Calculated properties

orthorhombic CsRbCd2MnTe4 (1 0 0) in Ima2, orthorhombic
functional: r2SCAN+rVV10
remark: may be polar
γ_surf: 0.70 J/m^2

orthorhombic NiPtS2 (1 1 0) in Pmna, orthorhombic, spin-paired calculation
functional: r2SCAN meta-GGA
γ_surf: 0.97 J/m^2

ZnNi3O7 in R-3, (0001) surface, no spin
functional: r2SCAN meta-GGA
γ_surf: 0.35 J/m^2

CuAl2-type Mo2B (2 1 1)
functional: r2SCAN meta-GGA
γ_surf: 3.08 J/m^2

cubic Y2C3 (1 1 0) in I-43d, cubic
functional: r2SCAN meta-GGA
γ_surf: 1.10 J/m^2

tetragonal Cu4Au2Be2Te3 (1 1 0) in P-4m2, tetragonal
functional: r2SCAN meta-GGA
remark: perhaps lowered by a distortion
γ_surf: 0.56 J/m^2

rhombohedral Zr2Al4C5 (0001) in R-3m, rhombohedral
functional: r2SCAN+D4
γ_surf: 1.35 J/m^2

hexagonal Hf2InP (20-21) in P63/mmc, hexagonal
functional: r2SCAN meta-GGA
γ_surf: 1.35 J/m^2